Simulation summary

Cl2Cs2I2Mg [I4/mmm], [100] axis strained uniaxially by -1.5% / DFT (r2SCAN) / lattice parameter c: 18.58 Å / density ρ: 3.914 g/cm3 / ⟨d_NN⟩: 2.981 Å / minimum first-shell coordination distance d_min of Cl: 2.618 Å / maximum first-shell bond length around chlorine: 2.681 Å / avg. transverse strain ε_T: 0.516 %
CoNi4Pd [P3m1], under uniaxial strain of +2.4% in the [11-20] direction, other dimensions fixed / HISS (remark: doubtful: the cell isn't fully relaxed) / theoretical band gap E_g: 0.00 eV
S3Sr2Y [P-3m1] / hybrid DFT (HSE06) (remark: doubtful: it includes the strain energy of another functional's geometry) / formation energy per atom: -2.25 eV per atom
Al2GaP2Sb [I-4m2] / DFT (PBEsol) / stiffness matrix element C33: 110.3 GPa / stiffness matrix element C44: 47.99 GPa / Voigt-Reuss-Hill Poisson ratio ν_VRH: 0.270 / empirical Vickers hardness estimate: 5.923 GPa / polycrystalline P-wave velocity: 5.804 km s⁻¹ / v_t (polycrystal): 3.259 km s⁻¹